Calculations on the recoil ejection of AlBr from the surface of initially clean Al(111) with 3.6 Br atoms added per nm² (single 2.862 eV recoil event, entire AlBr fragment knocked perpendicularly away from the surface, initially held by 6 Al–Al bonds with its Al atom 2.35 Å lower than the highest atom, lateral cell area 0.83 nm², 0 K) with r²SCAN molecular dynamics yield a force on the AlBr group directed back towards the surface at 23.44 fs of 0.49 eV/Å, a force on the AlBr group directed back towards the surface at 46.82 fs of 1.14 eV/Å, a force on the AlBr group directed back towards the surface at 74.09 fs of 1.50 eV/Å, a force on the AlBr group directed back towards the surface at 105.25 fs of 1.33 eV/Å, a force on the AlBr group directed back towards the surface at 152 fs of 0.64 eV/Å and a force on the AlBr group directed back towards the surface at 222.13 fs of 0.21 eV/Å.